Calculated properties

The reaction Si-Si + NH3 → Si-NH2 + H-Si of one molecule with one Si-Si bond in a-SiC:H with 42 at.% H (modeled as Si40C44H60) (at a representative 2.21 Å Si–Si bond, attacked Si coordinated by 1 H, 2 C and 1 Si, leaving Si by 3 C and 1 Si at 88°, 100° and 115° to the bond) was studied in PBE0-D3(BJ) on r²SCAN+rVV10 geometries (remark: the same calculation in r2SCAN+rVV10 missed its lab check on reaction energies; the glass is a bond-switching model; other bonds change too; the attacked bond doesn't fully break), where its product-state energy with the free molecule plus empty glass as the zero of energy (negative = more stable) equals 0.99 eV.
Within r²SCAN on r²SCAN+rVV10 geometries, the reaction Si-O + HF → Si-F + H-O of one molecule with one Si-O bond in borosilicate glass with an atomic ratio B:Si = 4:15 (modeled as Si30B8O72) (one scissile bond of 1.63 Å selected for a low-lying transition state, with 4 O around the target Si and 2 Si around the leaving O, whose other bond is at 133° to it) (remark: the same calculation in r2SCAN+rVV10 missed its lab check on reaction energies; the glass is a bond-switching model) is found to have a product-state energy with the free molecule plus empty glass as the zero of energy (negative = more stable) of -0.05 eV.
the reaction TaCp(CO)* → Ta(Cp)* + CO* on N-terminated ε-TaN(10-11) was studied in RPBE//rev-vdW-DF2 (remark: this method puts whole depositions too far uphill), where its ΔE_rxn (species adsorbed separately) equals 1.13 eV.
Within rev-vdW-DF2, CH2CH* + O* → CH2C* + OH* on Mo(321) (remark: not checked against measurements) is found to have a ΔE_rxn (species adsorbed separately) of 0.26 eV.
Within RPBE//rev-vdW-DF2, the surface reaction cyclo[CH2CH2CHCHCH](ads) → CpH(ads) + H(ads) on Ru(0001) (remark: not checked against measurements) is found to have a ΔE_rxn (species adsorbed separately) of -0.35 eV.
The etch step *TiF + *F → TiF2(g) (the Ti is an adatom, and takes F from the terrace) on Ti(0001) with 0.8 F per nm² on its terrace (1.19 nm² cell) was studied in rev-vdW-DF2//r²SCAN+rVV10 (remark: not checked against measurements; its electronic state is in doubt; r2SCAN+rVV10's magnetism here may be an artefact), where its reaction energy with the products still adsorbed equals 0.54 eV and its reaction energy to the most stable adsorbed product state found equals 0.17 eV.
Within ωB97M-V//r²SCAN+rVV10 with a CCSD(T) cluster correction, the reaction Cl* + SiH4 → H* + SiH3Cl on Si(100)-2×1:Cl, with a single Cl on every dimer atom (in-plane cell area 1.18 nm²) (remark: not checked against measurements; the gaseous product is hardly bound there) is found to have a reaction energy to the adsorbed products, relative to the separated reactants of -0.08 eV.
Within r²SCAN+rVV10//rev-vdW-DF2, the reaction AlCpI2* → AlI2* + (Cp)* on Al-terminated γ-TiAl(110) (remark: this method puts whole depositions too far uphill; the slab's lower magnetic state isn't used) is found to have a ΔE_rxn (species adsorbed separately) of -0.28 eV.